First-principles data

1. La2MnAgC in P4/mmm, No. 123: r2SCAN interband ε_2 at 0.5 eV 47, interband ε_2 at 0.75 eV 34, interband ε_2 at 1 eV 24, interband ε_2 at 1.25 eV 20, interband ε_2 at 1.5 eV 15, interband ε_2 at 2 eV 14
2. CsCl-type PdZn: r2SCAN interband ε_2 at 3 eV 7.7, interband ε_2 at 5 eV 6.8
3. Pd4Au3Bi in I4/mmm, No. 139: r2SCAN interband ε_2 at 0.5 eV 60, interband ε_2 at 0.75 eV 55, interband ε_2 at 1 eV 39, interband ε_2 at 1.25 eV 30, interband ε_2 at 1.5 eV 24, interband ε_2 at 2 eV 19
4. Li8CdGa2 in R-3m, No. 166: r2SCAN interband ε_2 at 0.5 eV 67, interband ε_2 at 0.75 eV 43, interband ε_2 at 1 eV 22, interband ε_2 at 1.25 eV 17, interband ε_2 at 1.5 eV 10, interband ε_2 at 2 eV 3.2